the solid phase of Ga₂(NiPr₂)₂H₄ (molecular crystal, sp. gr. C2/c, Z(primitive) = 2, assumed isotypic with the Al analogue) was studied in rev-vdW-DF2 (remark: this method missed its lab check on differences between like compounds; melting and decomposition are ignored; this method overstates metal-organics' vapor pressures, on average over tenfold; a very soft mode may overstate the entropy and pressure; this functional's sublimation energies depend on the pseudopotentials), where its log₁₀(P_sat/Pa) at 25 °C equals -3.6, its log₁₀(P_sat/Pa) at 100 °C equals 0.5, its log₁₀(P_sat/Pa) at 150 °C equals 2.4, its log₁₀(P_sat/Pa) at 200 °C equals 3.8 and its subl. temp. (VP = 1 mmHg) equals 416 K.
solid Zn(C9H16NO)2 (C9H16NO has SMILES CCCCN=C(C)C=C(C)[O-]) (molecular crystal, space group P-1, 2 formula units per primitive cell) was studied in rev-vdW-DF2 (remark: this method missed its lab check on differences between like compounds; melting and decomposition are ignored; this method overstates metal-organics' vapor pressures, on average over tenfold; this functional's sublimation energies depend on the pseudopotentials), where its log₁₀(P_sat/Pa) at 25 °C equals -6.0, its log₁₀(P_sat/Pa) at 125 °C equals 0.3, its log₁₀(P_sat/Pa) at 175 °C equals 2.4, its log₁₀(P_sat/Pa) at 225 °C equals 4.1 and its subl. temp. (VP = 1 mmHg) equals 440 K.
the solid phase of CdI₂ (layered structure, space group P-3m1, 1 formula unit per primitive cell) was studied in r2SCAN-D4//rev-vdW-DF2 (remark: the same calculation in rev-vdW-DF2 missed its lab check on differences between like compounds; melting and decomposition are ignored), where its log₁₀(P_sat/Pa) at 25 °C equals -10.4, its log₁₀(P_sat/Pa) at 300 °C equals 1.0, its log₁₀(P_sat/Pa) at 350 °C equals 2.0, its log₁₀(P_sat/Pa) at 400 °C equals 2.8 and its subl. temp. (VP = 1 mmHg) equals 631 K.
Within PBE0-D4//rev-vdW-DF2, solid In(Me)3 (molecular solid, space group: P42/n, formula units per primitive cell: 8) (remark: the same calculation in rev-vdW-DF2 missed its lab check on differences between like compounds; melting and decomposition are ignored; this method overstates metal-organics' vapor pressures, on average over tenfold; the crystal has an imaginary mode; a very soft mode may overstate the entropy and pressure) is found to have a log₁₀(P_sat/Pa) at -75 °C of -2.0, a log₁₀(P_sat/Pa) at -25 °C of 1.4, a log₁₀(P_sat/Pa) at 25 °C of 3.6 and a subl. temp. (VP = 1 mmHg) of 263 K.
solid Hf(C7H7)(C5H5) (C7H7 has SMILES C1=CC=C[CH-]C=C1) (molecular crystal, space group Pnma, 4 formula units per primitive cell, hypothetical packing copied from the Zr analogue) was studied in r2SCAN-D4//rev-vdW-DF2 (remark: the same calculation in rev-vdW-DF2 missed its lab check on differences between like compounds; melting and decomposition are ignored; this method overstates metal-organics' vapor pressures, on average over tenfold; a very soft mode may overstate the entropy and pressure), where its log₁₀(P_sat/Pa) at 25 °C equals -0.7, its log₁₀(P_sat/Pa) at 100 °C equals 2.4, its log₁₀(P_sat/Pa) at 150 °C equals 3.9, its log₁₀(P_sat/Pa) at 200 °C equals 5.0 and its subl. temp. (VP = 1 mmHg) equals 364 K.
the solid phase of ZnCl₂ (framework structure, space group P21/c, 12 formula units per primitive cell) was studied in PBE0-D4//rev-vdW-DF2 (remark: the same calculation in rev-vdW-DF2 missed its lab check on differences between like compounds; melting and decomposition are ignored), where its log₁₀(P_sat/Pa) at 25 °C equals -11.5, its log₁₀(P_sat/Pa) at 250 °C equals -0.8, its log₁₀(P_sat/Pa) at 300 °C equals 0.4, its log₁₀(P_sat/Pa) at 350 °C equals 1.5 and its subl. temp. (VP = 1 mmHg) equals 661 K.
the solid phase of Al₂(NiPr₂)₂H₄ (molecular solid, space group: C2/c, formula units per primitive cell: 2) was studied in PBE0-D4//rev-vdW-DF2 (remark: the same calculation in rev-vdW-DF2 missed its lab check on differences between like compounds; melting and decomposition are ignored; this method overstates metal-organics' vapor pressures, on average over tenfold; a very soft mode may overstate the entropy and pressure), where its log₁₀(P_sat/Pa) at 25 °C equals -0.9, its log₁₀(P_sat/Pa) at 125 °C equals 3.4, its log₁₀(P_sat/Pa) at 175 °C equals 4.9, its log₁₀(P_sat/Pa) at 225 °C equals 6.0 and its subl. temp. (VP = 1 mmHg) equals 361 K.
Within r2SCAN+rVV10//rev-vdW-DF2, solid Cd(Me)2 (molecular crystal, space group P21/c, 4 formula units per primitive cell) (remark: the same calculation in rev-vdW-DF2 missed its lab check on differences between like compounds; melting and decomposition are ignored) is found to have a log₁₀(P_sat/Pa) at -100 °C of -5.4, a log₁₀(P_sat/Pa) at -50 °C of -1.2, a log₁₀(P_sat/Pa) at 0 °C of 1.4, a log₁₀(P_sat/Pa) at 25 °C of 2.4 and a subl. temp. (VP = 1 mmHg) of 291 K.